Computed values

We ran r2SCAN+rVV10 on Cs1 Mg1 Pu1 S3 [Cmcm] and found that its main component Vzz of the EFG tensor at Cs is 5.08 ×10²¹ V/m², its quadrupole asymmetry parameter for cesium is 0.04, its abs(CQ) for Cs is 0.421 MHz, its highest zero-field quadrupole resonance frequency of the Cs nuclei is 0.090 MHz, its main component Vzz of the EFG tensor at Mg is -1.54 ×10²¹ V/m² and its quadrupole asymmetry parameter for magnesium is 0.48. We ran r2SCAN+rVV10 on C33H33Fe3MoO3P3 [R3] and found that its main component Vzz of the EFG tensor at Mo is -1.16 ×10²¹ V/m², its quadrupole asymmetry parameter for molybdenum is 0.00, its abs(CQ) for Mo is 0.619 MHz, its highest zero-field quadrupole resonance frequency of the Mo nuclei is 0.186 MHz, its main component Vzz of the EFG tensor at Fe is 11.4 ×10²¹ V/m² and its quadrupole asymmetry parameter for iron is 0.10. When As1 Cu2 La1 N1 [Cmcm] is calculated with DFT (r2SCAN), the main component Vzz of the EFG tensor at N is 5.08 ×10²¹ V/m², the quadrupole asymmetry parameter for nitrogen is 0.28, the abs(CQ) for N is 2.51 MHz and the highest zero-field quadrupole resonance frequency of the N nuclei is 2.06 MHz. We ran DFT (r2SCAN) on PaFe2B6 [Immm] and found that its main component Vzz of the EFG tensor at Fe is -4.83 ×10²¹ V/m² and its quadrupole asymmetry parameter for iron is 0.88. When Ag2 Al9 Y3 [Immm] is calculated with DFT (r2SCAN), the main component Vzz of the EFG tensor at Ag is 1.58 ×10²¹ V/m² and the quadrupole asymmetry parameter for silver is 0.21. We ran DFT (r2SCAN) on Al4 Ga1 Rh1 [I4_1/amd] and found that its main component Vzz of the EFG tensor at Ga is 1.09 ×10²¹ V/m², its quadrupole asymmetry parameter for gallium is 0.00, its abs(CQ) for Ga is 4.51 MHz, its highest zero-field quadrupole resonance frequency of the Ga nuclei is 2.25 MHz, its main component Vzz of the EFG tensor at Al is -2.10 ×10²¹ V/m² and its quadrupole asymmetry parameter for aluminum is 0.81. We ran DFT (r2SCAN) on Ge1 Ni1 Rh1 [Pnma] and found that its main component Vzz of the EFG tensor at Ni is 1.12 ×10²¹ V/m², its quadrupole asymmetry parameter for nickel is 0.81, its abs(CQ) for Ni is 4.40 MHz, its highest zero-field quadrupole resonance frequency of the Ni nuclei is 2.43 MHz, its main component Vzz of the EFG tensor at Rh is -3.29 ×10²¹ V/m² and its quadrupole asymmetry parameter for rhodium is 0.45. We ran DFT (r2SCAN) on Fe2 Ga1 Sc1 [Pmma] and found that its main component Vzz of the EFG tensor at Sc is -2.36 ×10²¹ V/m², its quadrupole asymmetry parameter for scandium is 0.80, its abs(CQ) for Sc is 12.6 MHz, its highest zero-field quadrupole resonance frequency of the Sc nuclei is 2.51 MHz, its main component Vzz of the EFG tensor at Ga is 6.06 ×10²¹ V/m² and its quadrupole asymmetry parameter for gallium is 0.17. We ran DFT (r2SCAN) on C1 Cr1 Ga1 Ti1 [P6_3mc] and found that its main component Vzz of the EFG tensor at C is 0.23 ×10²¹ V/m² and its quadrupole asymmetry parameter for carbon is 0.78. When Ga1 In1 Sr2 Te5 [Cmc2_1] is calculated with r2SCAN+rVV10, the main component Vzz of the EFG tensor at In is 2.52 ×10²¹ V/m², the quadrupole asymmetry parameter for indium is 0.27, the abs(CQ) for In is 47.1 MHz, the highest zero-field quadrupole resonance frequency of the In nuclei is 7.80 MHz, the main component Vzz of the EFG tensor at Ga is -2.05 ×10²¹ V/m² and the quadrupole asymmetry parameter for gallium is 0.92. When As1 Ca3 Pt8 [R3m] is calculated with DFT (r2SCAN), the main component Vzz of the EFG tensor at As is -7.03 ×10²¹ V/m², the quadrupole asymmetry parameter for arsenic is 0.00, the abs(CQ) for As is 52.9 MHz and the highest zero-field quadrupole resonance frequency of the As nuclei is 26.4 MHz. We ran r2SCAN+rVV10 on Cl6 Ir1 K1 Mg1 [P-31c] and found that its main component Vzz of the EFG tensor at K is -1.52 ×10²¹ V/m², its quadrupole asymmetry parameter for potassium is 0.00, its abs(CQ) for K is 2.21 MHz, its highest zero-field quadrupole resonance frequency of the K nuclei is 1.10 MHz, its main component Vzz of the EFG tensor at Mg is 0.34 ×10²¹ V/m² and its quadrupole asymmetry parameter for magnesium is 0.00. We ran DFT (r2SCAN) on YOsGeSi [P21/m] and found that its main component Vzz of the EFG tensor at Y is -2.99 ×10²¹ V/m², its quadrupole asymmetry parameter for yttrium is 0.76, its main component Vzz of the EFG tensor at Ge is -13.3 ×10²¹ V/m², its quadrupole asymmetry parameter for germanium is 0.24, its abs(CQ) for Ge is 63.1 MHz and its highest zero-field quadrupole resonance frequency of the Ge nuclei is 10.5 MHz. When Ag3 Ga3 Mg10 [P-62m] is calculated with DFT (r2SCAN), the main component Vzz of the EFG tensor at Ag is -1.74 ×10²¹ V/m², the quadrupole asymmetry parameter for silver is 0.07, the main component Vzz of the EFG tensor at Ga is 6.02 ×10²¹ V/m², the quadrupole asymmetry parameter for gallium is 0.38, the abs(CQ) for Ga is 24.9 MHz and the highest zero-field quadrupole resonance frequency of the Ga nuclei is 12.7 MHz. When O2 Sb1 Se2 Sr2 [C2/m] is calculated with DFT (r2SCAN), the main component Vzz of the EFG tensor at Sr is 5.19 ×10²¹ V/m², the quadrupole asymmetry parameter for strontium is 0.67, the abs(CQ) for Sr is 38.2 MHz, the highest zero-field quadrupole resonance frequency of the Sr nuclei is 6.14 MHz, the main component Vzz of the EFG tensor at Sb is -12.6 ×10²¹ V/m² and the quadrupole asymmetry parameter for antimony is 0.26. When YScMg [I4mm] is calculated with DFT (r2SCAN), the main component Vzz of the EFG tensor at Y is -1.58 ×10²¹ V/m², the quadrupole asymmetry parameter for yttrium is 0.00, the main component Vzz of the EFG tensor at Sc is 0.29 ×10²¹ V/m², the quadrupole asymmetry parameter for scandium is 0.00, the abs(CQ) for Sc is 1.55 MHz and the highest zero-field quadrupole resonance frequency of the Sc nuclei is 0.333 MHz. When Ag1 F6 Li1 Tc1 [P-31c] is calculated with DFT (r2SCAN), the main component Vzz of the EFG tensor at Li is -0.027 ×10²¹ V/m², the quadrupole asymmetry parameter for lithium is 0.00, the abs(CQ) for Li is 0.026 MHz, the highest zero-field quadrupole resonance frequency of the Li nuclei is 0.013 MHz, the main component Vzz of the EFG tensor at Ag is -2.17 ×10²¹ V/m² and the quadrupole asymmetry parameter for silver is 0.00. We ran DFT (r2SCAN) on bismuth sulfate [C2/c] and found that its main component Vzz of the EFG tensor at Bi is -14.4 ×10²¹ V/m², its quadrupole asymmetry parameter for bismuth is 0.66, its abs(CQ) for Bi is 147 MHz and its highest zero-field quadrupole resonance frequency of the Bi nuclei is 23.7 MHz. We ran DFT (r2SCAN) on KTbP2O7·2H2O [P21/c] and found that its main component Vzz of the EFG tensor at K is -2.82 ×10²¹ V/m², its quadrupole asymmetry parameter for potassium is 0.27, its abs(CQ) for K is 4.12 MHz and its highest zero-field quadrupole resonance frequency of the K nuclei is 2.08 MHz. When orthorhombic lead bismuth niobate is calculated with DFT (r2SCAN), the main component Vzz of the EFG tensor at Nb is 5.47 ×10²¹ V/m², the quadrupole asymmetry parameter for niobium is 0.69, the abs(CQ) for Nb is 42.3 MHz and the highest zero-field quadrupole resonance frequency of the Nb nuclei is 6.78 MHz. When P2 Se6 Sr2 [R-3] is calculated with r2SCAN+rVV10, the main component Vzz of the EFG tensor at Se is 46.3 ×10²¹ V/m² and the quadrupole asymmetry parameter for selenium is 0.03. We ran DFT (r2SCAN) on Li2SbSe3 [C2/m] and found that its main component Vzz of the EFG tensor at Sb is 1.02 ×10²¹ V/m², its quadrupole asymmetry parameter for antimony is 0.22, its abs(CQ) for Sb is 13.4 MHz and its highest zero-field quadrupole resonance frequency of the Sb nuclei is 3.97 MHz. We ran r2SCAN+U+rVV10 on Cl6 Hg1 In1 V1 [C2] and found that its main component Vzz of the EFG tensor at In is 2.22 ×10²¹ V/m², its quadrupole asymmetry parameter for indium is 0.55, its abs(CQ) for In is 41.4 MHz, its highest zero-field quadrupole resonance frequency of the In nuclei is 6.73 MHz, its main component Vzz of the EFG tensor at V is 6.80 ×10²¹ V/m² and its quadrupole asymmetry parameter for vanadium is 0.85. We ran DFT (r2SCAN) on yttrium heptatantalate [P-6c2] and found that its main component Vzz of the EFG tensor at Y is 0.99 ×10²¹ V/m² and its quadrupole asymmetry parameter for yttrium is 0.00. When TlThF5 [P21/c] is calculated with DFT (r2SCAN), the main component Vzz of the EFG tensor at Tl is 6.59 ×10²¹ V/m², the quadrupole asymmetry parameter for thallium is 0.45, the main component Vzz of the EFG tensor at Th is -17.7 ×10²¹ V/m², the quadrupole asymmetry parameter for thorium is 0.43, the abs(CQ) for Th is 1328 MHz and the highest zero-field quadrupole resonance frequency of the Th nuclei is 386 MHz. When Ir1 O6 Sr4 [R-3c] is calculated with DFT (r2SCAN), the main component Vzz of the EFG tensor at O is 9.77 ×10²¹ V/m², the quadrupole asymmetry parameter for oxygen is 0.14, the abs(CQ) for O is 6.05 MHz and the highest zero-field quadrupole resonance frequency of the O nuclei is 1.81 MHz. When AlSeCl [C2/m] is calculated with r2SCAN+rVV10, the main component Vzz of the EFG tensor at Cl is 12.9 ×10²¹ V/m², the quadrupole asymmetry parameter for chlorine is 0.10, the abs(CQ) for Cl is 25.5 MHz and the highest zero-field quadrupole resonance frequency of the Cl nuclei is 12.8 MHz. We ran r2SCAN+rVV10 on As4 Ba3 Cu2 [C2/m] and found that its main component Vzz of the EFG tensor at Cu is -6.02 ×10²¹ V/m², its quadrupole asymmetry parameter for copper is 0.93, its abs(CQ) for Cu is 32.0 MHz and its highest zero-field quadrupole resonance frequency of the Cu nuclei is 18.2 MHz. When Br6 In1 Mg1 Na1 [P-31c] is calculated with r2SCAN+rVV10, the main component Vzz of the EFG tensor at Na is -0.134 ×10²¹ V/m², the quadrupole asymmetry parameter for sodium is 0.00, the abs(CQ) for Na is 0.338 MHz, the highest zero-field quadrupole resonance frequency of the Na nuclei is 0.169 MHz, the main component Vzz of the EFG tensor at Mg is 0.033 ×10²¹ V/m² and the quadrupole asymmetry parameter for magnesium is 0.00. When Co1 Cu1 Ni14 [Amm2] is calculated with DFT (r2SCAN), the main component Vzz of the EFG tensor at Co is -1.61 ×10²¹ V/m², the quadrupole asymmetry parameter for cobalt is 0.36, the abs(CQ) for Co is 16.3 MHz, the highest zero-field quadrupole resonance frequency of the Co nuclei is 3.45 MHz, the main component Vzz of the EFG tensor at Cu is 1.23 ×10²¹ V/m² and the quadrupole asymmetry parameter for copper is 0.59. When O6 Pb3 Pu1 [R-3] is calculated with r2SCAN+U, the main component Vzz of the EFG tensor at Pb is -30.6 ×10²¹ V/m² and the quadrupole asymmetry parameter for lead is 0.27. We ran DFT (r2SCAN) on Sr2In17 [R-3m] and found that its main component Vzz of the EFG tensor at Sr is -0.31 ×10²¹ V/m², its quadrupole asymmetry parameter for strontium is 0.00, its abs(CQ) for Sr is 2.32 MHz and its highest zero-field quadrupole resonance frequency of the Sr nuclei is 0.387 MHz.